According to r2SCAN+rVV10, the hexagonal intermetallic Lu<sub>3</sub>Zr<sub>2</sub>Bi<sub>3</sub> (10-10) surface in P6<sub>3</sub>/mcm has a surface energy of 1.15 J/m². At the HSE level, rhombohedral BaLa<sub>2</sub>O<sub>4</sub> (barium lanthanum oxide) in R3m shows a volume of 20.4 A^3/atom. At the r2SCAN+rVV10 level, tetragonal In<sub>3</sub>AlN<sub>4</sub> (indium aluminum nitride) in I-42m shows an incompressibility of 160 GPa. According to r²SCAN, trigonal intermetallic ScMg<sub>5</sub> in P3m1 has a formation enthalpy of 0.00 eV atom⁻¹. At the HSE level, KSi in P-43n shows a calculated minimum direct band gap of 1.82 eV, a mass per unit volume of 1.78 g cm⁻³ and an energy above the lowest-energy combination of other phases of -57 meV per atom. According to r2SCAN+rVV10, CsTbS2 in P63/mmc has a rigidity modulus of 28 GPa and an E of 71 GPa. According to r²SCAN, cubic LaAgAlTaO<sub>6</sub> in F-43m has a formation enthalpy of -2.89 eV atom⁻¹. According to DD-RSH-CAM with spin-orbit coupling, tetragonal ZnTa<sub>2</sub>O<sub>6</sub> (zinc tantalum oxide) in P4<sub>2</sub>/mnm has a calculated DD-RSH-CAM minimum direct gap minus fundamental gap of 0.00 eV.